I-42m Cu2HgGeS4(110) on R-3m RbHoS2(10-11)
functional: r2SCAN+rVV10 with HSE06 band edges
remark: 4f levels left out
barrier height for holes going from Cu$_{2}$HgGeS$_{4}$ to RbHoS$_{2}$: 0.738 eV
barrier height for electrons going from RbHoS$_{2}$ to Cu$_{2}$HgGeS$_{4}$: -1.33 eV

Cd$_{2}$MgS$_{3}$ (space group Cmc2$_{1}$)
functional: r²SCAN
magnetic moment: 0.00 μB/atom

Fm-3m InTe(111) on Pnma GeSe(100)
functional: r2SCAN+rVV10
shortest nearest-neighbor distance across the interface: 2.95 Å
interface dipole (ID): -0.237 eV

Li$_{3}$NbO$_{4}$(100)/Ba$_{2}$SnO$_{4}$(001) heterointerface
functional: r2SCAN+rVV10 with HSE06 band edges
barrier height for holes going from Li$_{3}$NbO$_{4}$ to Ba$_{2}$SnO$_{4}$: -0.939 eV
barrier height for electrons going from Ba$_{2}$SnO$_{4}$ to Li$_{3}$NbO$_{4}$: 0.123 eV

GaP/AlAsP (87.5% P), strained to GaP (001)
functional: HSE06+SOC
barrier height for electrons going from GaP to AlAs$_{0.125}$P$_{0.875}$: -0.616 eV
barrier height for holes going from GaP to AlAs$_{0.125}$P$_{0.875}$: 0.472 eV
calculated E$_{g}$(GaP): 2.22 eV
calculated E$_{g}$(AlAs$_{0.125}$P$_{0.875}$): 2.07 eV

CaMg$_{2}$N$_{2}$(0001) covered by Ta$_{2}$C(0001), coincidence cell 2
functional: r2SCAN+rVV10 with HSE06 band edges
remark: this method failed a lab check: a barrier's change between two metals on one substrate
n-SBH: 2.26 eV
p-SBH: 1.04 eV

CdTe(110)/Ba$_{3}$V$_{2}$O$_{8}$(01$\bar{1}$2) heterointerface
functional: r2SCAN+rVV10 with HSE06 band edges
barrier height for holes going from CdTe to Ba$_{3}$V$_{2}$O$_{8}$: 2.28 eV
barrier height for electrons going from Ba$_{3}$V$_{2}$O$_{8}$ to CdTe: -1.77 eV

AuSn(10$\bar{1}$1)/LaMg$_{2}$(100) stack
functional: r2SCAN+rVV10
interface separation energy: 2.87 J m-2
shortest nearest-neighbor distance across the interface: 2.62 Å
work function of AuSn minus that of LaMg$_{2}$: 1.42 eV